Task: estimate the r2SCAN+rVV10 with HSE06 band edges result for Ag (100) [Fm-3m]/La2O2Se (0001) [P-3m1], lattice match 3 (remark: this method failed a lab check: a barrier's change between two metals on one substrate).
Answer: Schottky barrier height for electrons 1.69 eV and Schottky barrier height for holes 1.57 eV

Task: estimate the r2SCAN+rVV10 with HSE06 band edges result for HoMg (110) [Pm-3m]/GeTe (11-20) [R3m], lattice match 2 (remark: this method failed a lab check: a barrier's change between two metals on one substrate; 4f levels left out).
Answer: Schottky barrier height for electrons 0.408 eV

Task: estimate the r2SCAN+rVV10 with HSE06 band edges result for Sn (100) [I41/amd]/ScAlN2 (100) [Pmc21] [wurtzite (11-20)] (remark: this method failed a lab check: a barrier's change between two metals on one substrate).
Answer: Schottky barrier height for electrons 2.33 eV and Schottky barrier height for holes 1.88 eV

Q: What does r2SCAN+rVV10 with HSE06 band edges give for Ni3P (110) [I-4]/MgGeAs2 (001) [I-42d] (remark: this method failed a lab check: a barrier's change between two metals on one substrate)?
A: The Schottky barrier height for electrons is 0.928 eV and the Schottky barrier height for holes is 0.585 eV.

Q: What does r2SCAN+rVV10 with HSE06 band edges give for TaNi3 (001) [Pmmn]/ThOTe (001) [P4/nmm] (remark: this method failed a lab check: a barrier's change between two metals on one substrate)?
A: The Schottky barrier height for electrons is -0.156 eV and the Schottky barrier height for holes is 0.698 eV.

Task: estimate the r2SCAN+rVV10 with HSE06 band edges result for Pm-3m PdCu3(110) on Immm RbO(011) (remark: this method failed a lab check: a barrier's change between two metals on one substrate).
Answer: Schottky barrier height for electrons 2.01 eV and Schottky barrier height for holes 1.49 eV

Task: estimate the r2SCAN+rVV10 with HSE06 band edges result for ZrN (100) [Fm-3m]/Lu2Si2O7 (010) [C2/m], lattice match 2 (remark: this method failed a lab check: a barrier's change between two metals on one substrate).
Answer: Schottky barrier height for electrons 1.34 eV and Schottky barrier height for holes 5.39 eV

Q: What does r2SCAN+rVV10 with HSE06 band edges give for P63/mmc Ti2AlC(0001) on Fm-3m NaI(100) (remark: this method failed a lab check: a barrier's change between two metals on one substrate)?
A: The Schottky barrier height for electrons is 0.245 eV and the Schottky barrier height for holes is 4.22 eV.

Q: What does r2SCAN+rVV10 with HSE06 band edges give for K (100) [Im-3m]/ZnO (10-10) [P63mc] (remark: this method failed a lab check: a barrier's change between two metals on one substrate)?
A: The Schottky barrier height for electrons is -0.277 eV and the Schottky barrier height for holes is 2.80 eV.

Q: What does r2SCAN+rVV10 with HSE06 band edges give for Ta2Ni (110) [I4/mcm]/SrCaSn (001) [Pnma] (remark: this method failed a lab check: a barrier's change between two metals on one substrate)?
A: The Schottky barrier height for electrons is 0.370 eV and the Schottky barrier height for holes is 0.249 eV.

Task: estimate the r2SCAN+rVV10 with HSE06 band edges result for Fm-3m Pd(110) on Cmce BaSiN2(010) (remark: this method failed a lab check: a barrier's change between two metals on one substrate).
Answer: Schottky barrier height for electrons 3.07 eV and Schottky barrier height for holes 1.07 eV

Q: What does r2SCAN with HSE06 band edges give for the interface between TiSi and SiGe (110)?
A: The Schottky barrier height for electrons is 0.633 eV and the Schottky barrier height for holes is 0.401 eV.

Task: estimate the r2SCAN+rVV10 with HSE06 band edges result for Ti5Si3 (10-10) [P63/mcm]/BaZnF4 (010) [Cmc21] (remark: this method failed a lab check: a barrier's change between two metals on one substrate).
Answer: Schottky barrier height for electrons 0.329 eV and Schottky barrier height for holes 6.84 eV

Task: estimate the r2SCAN+rVV10 with HSE06 band edges result for Ag (110) [Fm-3m]/Cu2S (101) [P43212] (remark: this method failed a lab check: a barrier's change between two metals on one substrate).
Answer: Schottky barrier height for electrons 0.524 eV and Schottky barrier height for holes 0.792 eV

Task: estimate the r2SCAN+rVV10 with HSE06 band edges result for Sn (100) [I41/amd]/AlInP2 (100) [P-4m2] [zincblende (110)] (remark: this method failed a lab check: a barrier's change between two metals on one substrate).
Answer: Schottky barrier height for electrons 1.04 eV and Schottky barrier height for holes 1.15 eV

Task: estimate the r2SCAN+rVV10 with HSE06 band edges result for 1L GaTe on an Al (111) electrode (remark: this method failed a lab check: a barrier's change between two contacts, against spectra).
Answer: Schottky barrier height for electrons 0.561 eV and Schottky barrier height for holes 1.56 eV

Task: estimate the r2SCAN with HSE06 band edges result for the interface between Rh2Ge and Si (110).
Answer: Schottky barrier height for electrons 0.474 eV and Schottky barrier height for holes 0.645 eV

Q: What does r2SCAN+rVV10 with HSE06 band edges give for HfC (100) [Fm-3m]/RuSi (100) [P213] (remark: this method failed a lab check: a barrier's change between two metals on one substrate)?
A: The Schottky barrier height for electrons is 0.430 eV and the Schottky barrier height for holes is 0.267 eV.

Task: estimate the r2SCAN+rVV10 with HSE06 band edges result for Fm-3m Cu(100) on R-3m KYS2(10-11) (remark: this method failed a lab check: a barrier's change between two metals on one substrate).
Answer: Schottky barrier height for electrons 0.706 eV and Schottky barrier height for holes 2.55 eV

Q: What does r2SCAN+rVV10 with HSE06 band edges give for NiB (111) [Cmcm]/AlGaN2 (110) [Pmc21] [wurtzite (10-10)], lattice match 2 (remark: this method failed a lab check: a barrier's change between two metals on one substrate)?
A: The Schottky barrier height for electrons is 2.07 eV and the Schottky barrier height for holes is 2.32 eV.

Task: estimate the r2SCAN+rVV10 with HSE06 band edges result for TaO2 (100) [P42/mnm]/SnSe (100) [Pnma] (remark: this method failed a lab check: a barrier's change between two metals on one substrate).
Answer: Schottky barrier height for electrons -0.132 eV and Schottky barrier height for holes 1.12 eV

Task: estimate the r2SCAN+rVV10 with HSE06 band edges result for Au (111) [Fm-3m]/Ta3N5 (001) [Cmcm] (remark: this method failed a lab check: a barrier's change between two metals on one substrate).
Answer: Schottky barrier height for electrons 1.06 eV and Schottky barrier height for holes 1.17 eV

Q: What does r2SCAN+rVV10 with HSE06 band edges give for Ni (100) [Fm-3m]/ZrO2 (110) [Pca21], lattice match 2 (remark: this method failed a lab check: a barrier's change between two metals on one substrate)?
A: The Schottky barrier height for electrons is 2.33 eV and the Schottky barrier height for holes is 3.17 eV.
Measurements on Ni on ZrO2 (cubic) find a Schottky barrier for electrons of 2.04 eV (single crystal, (001) face, yttria-stabilised, about 0.5 monolayer Al at interface, from gap 5.80 eV minus hole barrier, XPS) and a Schottky barrier for holes of 3.76 eV (single crystal, (001) face, yttria-stabilised, about 0.5 monolayer Al at interface, XPS).

Task: estimate the r2SCAN+rVV10 with HSE06 band edges result for 1L SnS2 on a CoSi2 (111) electrode (remark: this method failed a lab check: a barrier's change between two contacts, against spectra).
Answer: Schottky barrier height for electrons 0.0135 eV and Schottky barrier height for holes 2.45 eV